Calculated properties

When Cd2MnI2Cl4 (space group C2/m) is calculated with r2SCAN+rVV10 (remark: doubtful), the hole mass (harmonic mean over directions) is 1.372 m_e.

We ran optB88-vdW on Al2SnSi3O11 (space group No. 1) and found that its hole mass (harmonic mean over directions) is 3.746 m_e.

We ran rVV10 on SnHgSe2 (space group P63mc) and found that its hole mass (harmonic mean over directions) is 0.477 m_e, its shear modulus (Hill average) is 6.13 GPa, its Young's modulus (Hill average) is 16.87 GPa, its elastic constant C11 is 36.42 GPa and its elastic constant C12 is 19.45 GPa.

When Sn2HfSiO8 (space group No. 65) is calculated with WC, the hole mass (harmonic mean over directions) is 1.846 m_e.

When BaSe3 (space group No. 7) is calculated with GGA-PBEsol, the hole mass (harmonic mean over directions) is 0.175 m_e.

When LiVN2 (space group I-42d) is calculated with GGA-PBEsol, the hole mass (harmonic mean over directions) is 1.309 m_e, the shear modulus (Hill average) is 49.60 GPa, the Young's modulus (Hill average) is 125.5 GPa, the elastic constant C11 is 139.9 GPa and the elastic constant C12 is 42.45 GPa.

We ran BEEF-vdW on Li2Ba2ZrSe3S2 (space group No. 12) and found that its hole mass (harmonic mean over directions) is 0.805 m_e.

We ran GGA-PBEsol on Cd2Be2STe3 (space group No. 156) and found that its hole mass (harmonic mean over directions) is 0.257 m_e.

We ran r2SCAN meta-GGA on Ba2SrAl2As4 (space group No. 12) and found that its hole mass (harmonic mean over directions) is 0.594 m_e.

We ran rMS-RPBEl on KSr2AsO (space group No. 123) and found that its hole mass (harmonic mean over directions) is 0.357 m_e.

When AgBiSe (space group No. 62) is calculated with HSE06 hybrid DFT (remark: doubtful: the gap is so narrow that the bands may be inverted), the hole mass (harmonic mean over directions) is 0.084 m_e.

We ran GGA-PBEsol on Ba3SrH4N4 (space group No. 44) and found that its hole mass (harmonic mean over directions) is 0.805 m_e, its shear modulus (Hill average) is 15.02 GPa, its Young's modulus (Hill average) is 40.22 GPa, its highest zone-centre vibration of the computed cell is 3175 cm⁻¹, its energy of mixing from SrHN and BaHN in the Cmcm structure is 10.10 meV/atom and its Poisson's ratio (Hill average) is 0.339.